First-principles data

Within Stillinger-Weber (force field), ZnHg3S4 (space group P-43m) is found to have an energy of mixing from ZnS and HgS in the F-43m structure of 12.43 meV/atom.
Within Stillinger-Weber (force field), ZnHgS2 (space group P-4m2) is found to have an energy of mixing from ZnS and HgS in the F-43m structure of 15.76 meV/atom.